Simulation summary

monoclinic LiTlZnSe2 (C2/m, #12), neutral Zn(Tl), 30-atom supercell
functional: DFT-r2SCAN
average displacement of first-nearest-neighbor atoms away from the defect site: -0.006 angstrom
max. displacement of host atoms: 0.449 angstrom

rhombohedral Al3B2N5 (R3m, #160), neutral V(N) (site 2 of 5), 40-atom supercell
functional: DFT-r2SCAN
average displacement of first-nearest-neighbor atoms away from the defect site: 0.072 angstrom
max. displacement of host atoms: 0.315 angstrom